{"compound": "CuMgGe2O6", "space_group": "C2/c", "method": "DFT (r2SCAN)", "electron effective mass [m0]": 24.00}
{"compound": "NaZn2GaO4", "space_group": "I-42m", "method": "DFT (r2SCAN)", "electron effective mass [m0]": 0.28}
{"compound": "scandium niobate (ScNbO4)", "space_group": "Cmmm", "method": "DFT (r2SCAN)", "electron effective mass [m0]": 1.00}
{"compound": "Rb2Sc2NpS6", "space_group": "C2/m", "method": "r²SCAN+rVV10", "electron effective mass [m0]": 4.40}
{"compound": "EuPdSbO6", "space_group": "P-31c", "method": "DFT (r2SCAN)", "electron effective mass [m0]": 19.00}
{"compound": "C11H9CeN2O7", "space_group": "P-1", "method": "r²SCAN+rVV10", "electron effective mass [m0]": 11.00}
{"compound": "SnTcF6", "space_group": "R-3", "method": "DFT (r2SCAN)", "electron effective mass [m0]": 32.00}
{"compound": "palladium selenite (PdSeO3)", "space_group": "P2_1/m", "method": "r²SCAN+rVV10", "electron effective mass [m0]": 2.20}
{"compound": "Na2AgOsCl8", "space_group": "P2/m", "method": "r²SCAN+rVV10", "electron effective mass [m0]": 5.30}
{"compound": "CsTlWCl6", "space_group": "P312", "method": "r²SCAN+U+rVV10", "electron effective mass [m0]": 12.00}
{"compound": "TmCrTeO6", "space_group": "P-31c", "method": "r²SCAN+U", "electron effective mass [m0]": 0.86}
{"compound": "C10H14N2O8P2Zn2", "space_group": "P21/c", "method": "r²SCAN+rVV10", "electron effective mass [m0]": 9.10}
{"compound": "CaTb2Te4", "space_group": "P2/m", "method": "r²SCAN+rVV10", "electron effective mass [m0]": 0.36}
{"compound": "Cs3SbTe4", "space_group": "I-43m", "method": "r²SCAN+rVV10", "electron effective mass [m0]": 0.56}
{"compound": "RaCl4", "space_group": "C2/m", "method": "r²SCAN+rVV10", "electron effective mass [m0]": 2.80}
{"compound": "Rb2AgSb", "space_group": "Cmcm", "method": "r²SCAN+rVV10", "electron effective mass [m0]": 0.44}